First-principles data

At the DFT-r2SCAN level, BaPd(IO3)4 (P1, No. 1) shows a mean Bader charge (Ba) of 1.71 e, a mean Bader charge (Pd) of 0.99 e, a mean Bader charge (I) of 2.68 e and a mean Bader charge (O) of -1.12 e.